We ran optB86b-vdW on a neutral barium vacancy (9-fold site) in orthorhombic Ba2MgP2 (space group No. 36) (30-atom cell, chemical potentials of the pure elements) (remark: doubtful: it includes the strain energy of another functional's geometry) and found that its formation energy E_f is 4.9 eV.
We ran AM05 on cubic ScCoCuSn (space group No. 216) and found that its near-Fermi-level density of states (DOS, window half-width ≈ 0.4 eV) is 0.727 states/eV per atom.
We ran MACE-MPA-0 (machine-learned potential) on the (100) surface of Mn4GaAl5 (space group C2/m) (11.8 Å film) and found that its γ_surf is 1.7 J/m2.
When a hexagonal K3Bi(0001) slab (space group No. 194) (21.7 Å thick layer) is calculated with HSE, the IP is 2.6 eV.
When strontium at the titanium position in LiNbO3-type MgTiO3 (space group No. 161) (1 out of 8) is calculated with r²SCAN, the substitution energy is 7.4 eV.
We ran LDA on Pd2TeSeI4 (space group Pm) (remark: doubtful: it includes the strain energy of another functional's geometry) and found that its formation energy referenced to the P21/m phases of PdTeI2 and PdSeI2 is 6.865 meV per atom.
When a tetragonal BaIn3Bi(100) slab (space group No. 107) (4.9 Å thick layer) is calculated with GGA-PBEsol (remark: doubtful: the cells may differ in a second way, such as a distortion that only some of them made, so their differences needn't come from the stated change), the γ_surf is 0.5 J/m2.
We ran GGA-PBEsol on monoclinic FeMoCo16 (space group No. 12) and found that its mean interatomic distance between iron and its 12 nearest neighbouring atoms is 2.479 Å and its mean interatomic distance between molybdenum and its 12 nearest neighbouring atoms is 2.506 Å.
We ran GGA-PBEsol on zinc at the iron position in tetragonal Ba3Fe2SnO9 (space group No. 123) (1 out of 4) and found that its near-Fermi-level density of states (DOS, window half-width ≈ 0.4 eV) is 0.231 states/eV per atom, its net spin magnetic moment per cell is 10.01 μB and its largest atomic spin magnetic moment is 2.601 μB.
When a tetragonal ordered CdSe0.8Te0.2(100) slab (space group No. 82) (14.6 Å thick layer) is calculated with LDA (remark: doubtful: it includes the strain energy of another functional's geometry), the γ_surf is 0.7 J/m2.
When an orthorhombic Ca2LaIr(100) slab (space group No. 62) (3.8 Å thick layer) is calculated with HSEsol (remark: doubtful: it includes the strain energy of another functional's geometry), the γ_surf is 0.7 J/m2.
We ran r²SCAN on FeAs4 (space group C2/m) and found that its lattice parameter along the a axis is 10.29 Å, its lattice parameter b is 3.752 Å and its c-axis lattice parameter is 4.956 Å.
When a rhombohedral CuCrS2(11-20) slab (space group No. 160) (6.9 Å thick layer) is calculated with GGA-PBEsol, the mean distance to the closest neighbouring atom is 2.227 Å, the slab thickness between the outermost nuclei is 5.451 Å and the shortest interatomic distance is 2.173 Å.
When indium at the aluminum position in tetragonal Pd2CuAl4 (space group No. 123) (1 out of 16) is calculated with vdW-DF-C09, the near-Fermi-level density of states (DOS, window half-width ≈ 0.4 eV) is 0.299 states/eV per atom.
When a neutral Te vacancy (site 3 of 4) in Hf4ZrSe6Te4 (space group P3m1) (45-atom cell, from the pure elements) is calculated with r2SCAN+D3(BJ), the formation energy E_f is 2.7 eV.
When a tetragonal CrTaC2(110) slab (space group No. 123) (6.5 Å thick layer) is calculated with r2SCAN+SOC (remark: doubtful), the net spin moment is 0.6 μ_B/atom.